First-principles data

Calculations on a Zn atom (bonded to 5 O; 2.01 Å from the defect) at an O vacancy (charge +2; the missing O was bonded to 2 In and 2 Zn; nearest metals Zn at 2.0 Å, In at 2.2 Å, In at 2.5 Å, Zn at 2.6 Å and Ga at 3.1 Å) in amorphous InGaZnO4 with r²SCAN (remark: not checked against measurements; a learned potential made the glass; includes a lasting rearrangement of the glass; without the cell's charged background, about 0.2 eV higher per unit of positive charge; with the core hole its sign may differ) yield an initial-state Zn 1s binding energy relative to the average for zinc in the defect-free film of 0.43 eV and an initial-state Zn 1s core-level binding energy shift relative to the same atom in the defect-free structure of 0.35 eV.